Simulation summary

* ordered InTe0.5Se0.5, 2D form: DFT-PBEsol (remark: doubtful) electron affinity 4.2 eV
* Sn3Si2CGe4(100) surface [Imm2, orthorhombic], film thickness 4.0 Å: DFT-PBEsol electron affinity 4.2 eV
* Ge4H, 2D form: DFT-PBEsol electron affinity 4.1 eV
* Rb3BrI2(110) surface [P4/mmm, tetragonal], film thickness 6.0 Å: HSE06@PBE electron affinity 1.5 eV
* ordered CdSe0.5S0.5(100) surface [Pmn2_1, orthorhombic], film thickness 8.6 Å: AM05 electron affinity 4.0 eV
* gallium sesquitelluride (Ga2Te3) [Cc, monoclinic], (010) slab, film thickness 14.2 Å: RPBE electron affinity 4.0 eV
* ordered In0.5Ga0.5Se [R3m, rhombohedral], 2D form, 3-layer-thick film: DFT (LDA) (remark: doubtful) electron affinity 5.0 eV
* In2AlSb3 [P3m1], (11-20) surface, 4.5 Å film: DFT-PBEsol electron affinity 3.8 eV